First-principles data

compound & space group & case & method & remark & relaxation energy in charge state 0, from the equilibrium geometry of charge state -1 [eV] & Huang–Rhys factor for lattice relaxation after the charge-state change -1 → 0, evaluated in charge state 0 & effective harmonic phonon energy of the q = 0 potential energy curve in the 0/-1 configuration coordinate diagram [meV] & relaxation energy in charge state -1, from the equilibrium geometry of charge state 0 [eV] & Huang–Rhys factor for lattice relaxation after the charge-state change 0 → -1, evaluated in charge state -1 & effective harmonic phonon energy of the q = -1 potential energy curve in the 0/-1 configuration coordinate diagram [meV] \\
\hline
rutile GeO$_2$ & No. 136 & N$_{\mathrm{O}}$, N↑ − N↓ equivalent to 1 μB at q = 0 and 0 μB at q = -1 & DD-r2SCAN & such values missed their lab check & 1.25 & 22 & 49 & 1.24 & 21 & 52 \\